DFT results

the reaction Mo(NO)* → Mo* + NO* on Mo(321) by harmonic transition-state theory on RPBE//rev-vdW-DF2 → log₁₀(k_−1/s⁻¹), reverse step, per site with θ = 1 for each reacting adsorbate, T = 300 °C 9.1
reaction Ti(cyclo[CCHCHCHCH])(CH3)2(Cp)* → Ti(CH3)2(Cp)* + cyclo[CCHCHCHCH]* on Si-terminated C54-TiSi2(111) by harmonic transition-state theory on RPBE//rev-vdW-DF2 (remark: the surface itself rearranges; the path may rise further; only an estimate, as no saddle converged) → log₁₀(k_−1/s⁻¹), reverse step, per site with θ = 1 for each reacting adsorbate, T = 300 °C 9.2
on Ru(10-11), the step Ru(cyclo-CH2CHCHCHCHCH)(CO)3(a) → Ru(CO)3(a) + cyclo-CH2CHCHCHCHCH(a) by harmonic transition-state theory on optB88-vdW//rev-vdW-DF2 (remark: the same calculation in rev-vdW-DF2 missed its lab check on barriers; a ligand is bound by another atom than usual; the barrier may be too low, as DFT didn't follow the whole path) → log₁₀(k_−1/s⁻¹), reverse step, per site with θ = 1 for each reacting adsorbate, T = 300 °C 7.4
dissociation of Mo(NH3)Cl3* into MoCl3* and NH3* on Mo/N-terminated β-Mo2N(001) by harmonic transition-state theory on r²SCAN+rVV10//rev-vdW-DF2 (remark: the same calculation in rev-vdW-DF2 missed its lab check on barriers; the program warned about an electronic state; may include the slab's own magnetism; the barrier may be far too high, as the path may not begin at the reactant's lowest pose) → log₁₀(k_−1/s⁻¹), reverse step, per site with θ = 1 for each reacting adsorbate, T = 300 °C 9.5
Mo–Br bond scission in MoBr* to give Mo* and Br* on Si-terminated tetragonal MoSi2(112) in the presence of 12.1 preadsorbed O per nm², 1.24 nm² surface supercell by harmonic transition-state theory on optB88-vdW//rev-vdW-DF2 (remark: the same calculation in rev-vdW-DF2 missed its lab check on clean surfaces' barriers; the surface itself rearranges; the layer rearranges into a higher form than its reference, and a lower one may exist; an adsorbed atom has sunk below the surface; the layer has a lower arrangement that the search missed; may include a further rebuilding of the surface) → log₁₀(k_−1/s⁻¹), reverse step, per site with θ = 1 for each reacting adsorbate, T = 300 °C 8.5